Computed values

compound & symmetry & theory & volume [Å^3/atom] \\
\hline
VAl13 & #12 & r²SCAN & 16.0 \\
Na2V3Br8 & #166 & r²SCAN+U+rVV10 & 26.9 \\
Pu2BrCl3 & #12 & r²SCAN+U & 33.9 \\
Ba2CuAsP & #36 & r²SCAN+rVV10 & 29.2 \\
Hf2Cr4Ge5 & Ibam & r²SCAN & 15.7 \\
BaNiPdSb2 & #119 & r²SCAN & 24.0 \\
Na5ICl4 & #87 & r²SCAN+rVV10 & 24.0 \\
ScPd4CuGa2 & #123 & r²SCAN & 14.8 \\
Hf6FeTe2 & #189 & r²SCAN & 20.4 \\
LaNi2Ga9 & #191 & r²SCAN & 17.3 \\
ScPd4In3 & #139 & r²SCAN & 17.4 \\
TiNi4Pt7 & #2 & r²SCAN & 13.9 \\
Sn2SbSe & #99 & r²SCAN+rVV10 & 28.2 \\
Cs2TlRuI6 & #148 & r²SCAN+rVV10 & 41.9 \\
Tb5Au2Sb & I4/mcm & r²SCAN & 26.6 \\
Tl5CoCl8 & #119 & r²SCAN+U+rVV10 & 33.9 \\
Bi2GaTaO7 & Imma & r²SCAN & 12.9 \\
CaMnO(AsO4) & P212121 & r²SCAN+U & 12.4 \\
K2Ho2PaSe6 & #12 & r²SCAN+rVV10 & 31.0 \\
RbLi3Pa4O12 & #204 & r²SCAN & 13.9 \\
Y6Al2N & #225 & r²SCAN & 24.6 \\
Ca2LaRh2 & #71 & r²SCAN & 24.8 \\
Y2FeGa3 & #194 & r²SCAN & 18.7 \\
K2CdMnCl6 & Fm-3m & r²SCAN+U+rVV10 & 26.2 \\
MnZrF6 (manganese hexafluorozirconate) & #12 & r²SCAN+U+rVV10 & 13.8 \\
YPu3Te4 & #65 & r²SCAN+rVV10 & 30.7 \\
Ba2YMnO6 & Fm-3m & r²SCAN+U & 14.1 \\
BaCaPt2Sn2 & #164 & r²SCAN & 25.8 \\
KCu2CrCl8 & P-1 & r²SCAN+U+rVV10 & 24.0 \\
Sr2Ag2Sn & #15 & r²SCAN & 27.8 \\
CrPdAl2 & #123 & r²SCAN & 14.3 \\
Sc5PtAu4 & #123 & r²SCAN & 19.0 \\